At the MACE-MPA-0 (machine-learned potential) level, W2Si3C5 (space group Imm2) shows a bulk modulus of 198 GPa.

At the PBEsol level, Mg2Ag3Cd3 (space group P-6m2) shows a bulk modulus of 78 GPa.

At the PET-OMat-S (machine-learned potential) level, Pb2Sn2MgTe5 (space group R3m) shows a bulk modulus of 39 GPa.

According to MACE-MPA-0 (machine-learned potential), GdNiMg4Ge2 (space group R-3m) has a bulk modulus of 53 GPa.

At the r2SCAN level, ordered TiMnIrGa0.5Al0.5 (space group P-4m2) (remark: doubtful) shows a bulk modulus of 145 GPa.

According to PET-OMAD-S (machine-learned potential), ordered Zr1.5Ti0.5CSn (space group P3m1) has a bulk modulus of 125 GPa.

At the PET-OMat-S (machine-learned potential) level, In3GaBSb5 (space group R3m) shows a bulk modulus of 43 GPa.

According to LDA, COSe (space group R3m) has a bulk modulus of 12 GPa.

According to MACE-MPA-0 (machine-learned potential), ZrV2CrC4 (space group R3m) has a bulk modulus of 306 GPa.

According to PET-OMat-S (machine-learned potential), Ti3RuZn2 (space group I4/mmm) (ordered I4/mmm structure with 67% unlike-atom pairs) has a bulk modulus of 137 GPa.

At the PBEsol level, MgAl2GeO6 (space group R-3) shows a bulk modulus of 142 GPa.

According to PET-OMat-S (machine-learned potential), CaLaGaGe (space group Amm2) (in the unit cell of CaLaGaSi) has a bulk modulus of 55 GPa.

At the PET-OMat-S (machine-learned potential) level, Ti2NbMoC3 (space group Cm) shows a bulk modulus of 221 GPa.

At the r²SCAN+D3(BJ) level, Zr2I5F (space group Amm2) shows a bulk modulus of 11 GPa.

According to PBEsol, ordered AlP0.5As0.5 (space group R-3m) (in the unit cell of Ga2PAs) has a bulk modulus of 83 GPa.

According to HSE06, Ta2CrRu (space group P4/mmm) has a bulk modulus of 266 GPa.